Computed values

antiperovskite Ni3ZnC, +1.6% biaxial strain in the (001) plane
functional: GGA-PBEsol
density of electronic states g(E) within roughly 0.2 eV on either side of the Fermi level: 0.947 states/eV per atom
ΔE vs. the undeformed cell: 6.961 meV per atom
average in-plane stress (σ_xx + σ_yy)/2 (tensile > 0): 6.553 GPa

Cs2PdCl6 [Fm-3m]
functional: r²SCAN
cell volume per atom: 30.4 Å3/atom

AgBTe2 [C2/m]
functional: HSE
lowest optical-branch frequency at the BZ center (negative for an imaginary mode): 45.37 cm^-1

1T-silicon ditelluride, -1.2% biaxial strain in the (0001) plane
functional: HSE
remark: doubtful
density of electronic states g(E) within roughly 0.2 eV on either side of the Fermi level: 0.305 states/eV per atom
mean carrier speed at the Fermi energy: 6.173 10⁵ m/s